Calculated properties

Calculations on the adsorbed product of the step Et* → CH2=CH2* + H* (earlier: Et is adsorbed alone) on bare Mo(110) slab (adsorbate coverage of 0.89 per nm²) with r²SCAN on r²SCAN+rVV10 geometries (remark: the product may have lower forms) yield a work function Φ of the adsorbate/substrate system of 4.25 eV.
With r²SCAN on r²SCAN+rVV10 geometries, we obtain for intact adsorbed BuNH2 on Ru(0001), with a quarter layer of O in hcp hollows (2×2) (coverage 0.99 per nm²) a work function Φ of the adsorbate/substrate system of 4.22 eV.